r2SCAN+D3(BJ)-ATM predicts that Cl5Cs4GeI7Sn in P1, triclinic (remark: doubtful) has an orientationally averaged effective hole mass (harmonic average) of 0.853 m₀.
GGA-PBEsol predicts that Br6Cd2CsRb in Fm-3m, cubic (remark: doubtful) has an orientationally averaged effective hole mass (harmonic average) of 0.459 m₀.
GGA-PBEsol predicts that BiNbO4 in Pmn21 has an orientationally averaged effective hole mass (harmonic average) of 1.482 m₀.
SCAN gives AlCsS2 in C2/c, monoclinic an orientationally averaged effective hole mass (harmonic average) of 1.918 m₀.
LDA gives AlN2Sc in P-4m2, tetragonal an orientationally averaged effective hole mass (harmonic average) of 1.778 m₀.
r2SCAN+rVV10 gives a sheet of MoO3-II (3 layers thick) an orientationally averaged effective hole mass (harmonic average) of 1.155 m₀.
GGA-PBE predicts that SnGeSi2O8 in C2 has an orientationally averaged effective hole mass (harmonic average) of 3.716 m₀, a shear modulus (VRH average) of 22.82 GPa, a polycrystalline Young's modulus (Hill) of 46.65 GPa, a highest phonon frequency at q = 0 for the cell used in the calculation of 1056 cm^-1, an energy of mixing ΔE_mix (reference states: GeSiO4 and SnSiO4, both in space group C2221) of 1.386 meV/atom and a polycrystalline Poisson's ratio ν (Hill average) of 0.022.
GGA-PBE gives HfO6Pb2Zr in P4mm, tetragonal an orientationally averaged effective hole mass (harmonic average) of 0.629 m₀.
GGA-PBEsol predicts that Li2NaSb in P6_3mc, hexagonal has an orientationally averaged effective hole mass (harmonic average) of 0.383 m₀, a shear modulus (VRH average) of 17.81 GPa, a polycrystalline Young's modulus (Hill) of 43.57 GPa, a highest phonon frequency at q = 0 for the cell used in the calculation of 356.2 cm^-1, an energy of mixing ΔE_mix (reference states: Na3Sb and Li3Sb, both in space group P63/mmc) of 25.09 meV/atom and a polycrystalline Poisson's ratio ν (Hill average) of 0.223.
GGA-PBE predicts that Pb2Ge2SSeTe2 in Pmm2 (remark: doubtful: the gap is so narrow that the bands may be inverted) has an orientationally averaged effective hole mass (harmonic average) of 0.159 m₀.
rVV10 predicts that a sheet of Ga4SSe3 in Cm, monoclinic (2 layers thick) has an orientationally averaged effective hole mass (harmonic average) of 1.965 m₀.
TPSS predicts that CaCrO4 in I4_1/amd, tetragonal (remark: doubtful) has an orientationally averaged effective hole mass (harmonic average) of 4.818 m₀.
revPBE+D3(BJ) predicts that In2AlAs3 in Pm has an orientationally averaged effective hole mass (harmonic average) of 0.068 m₀.
rev-vdW-DF2 predicts that a sheet of H4SnN2F2 in C2/m (1 layer) (remark: doubtful) has an orientationally averaged effective hole mass (harmonic average) of 0.872 m₀.
PBE+D3(BJ) predicts that MoS2Se4Te2W3 in Pm, monoclinic has an orientationally averaged effective hole mass (harmonic average) of 0.924 m₀ and an energy of mixing ΔE_mix (reference states: W3MoSe4Te4 and W3MoSe4S4, both in space group Pm) of 11.30 meV/atom.
LDA gives B3P2Sb in I-4m2, tetragonal an orientationally averaged effective hole mass (harmonic average) of 0.259 m₀.
GLLB-SC gives Bi4ClI3S4 in Pm, monoclinic an orientationally averaged effective hole mass (harmonic average) of 0.993 m₀.
r2SCAN+rVV10 predicts that Al2B2GaP5 in R3m, rhombohedral has an orientationally averaged effective hole mass (harmonic average) of 0.324 m₀.
r2SCAN+rVV10 gives a sheet of S3SeSn2 in Cm, monoclinic (3 layers thick) an orientationally averaged effective hole mass (harmonic average) of 0.469 m₀.
AM05 gives Ag2O6SbTa in R-3, rhombohedral an orientationally averaged effective hole mass (harmonic average) of 2.018 m₀, a shear modulus (VRH average) of 70.24 GPa, a polycrystalline Young's modulus (Hill) of 186.3 GPa, a highest phonon frequency at q = 0 for the cell used in the calculation of 819.4 cm^-1, a polycrystalline Poisson's ratio ν (Hill average) of 0.327 and a polycrystalline longitudinal elastic wave velocity vl of 5.684 km s⁻¹.
LDA predicts that GeO8Sn2Zr in I-4, tetragonal has an orientationally averaged effective hole mass (harmonic average) of 2.801 m₀.
PBE+D3(BJ) predicts that Bi2Sb4Se6Te3 in C2/m has an orientationally averaged effective hole mass (harmonic average) of 0.118 m₀.
LDA predicts that Ge4S2SeTe in Pm, monoclinic has an orientationally averaged effective hole mass (harmonic average) of 0.431 m₀.
rev-vdW-DF2 gives AlCl3 in C2/m, monoclinic an orientationally averaged effective hole mass (harmonic average) of 1.510 m₀.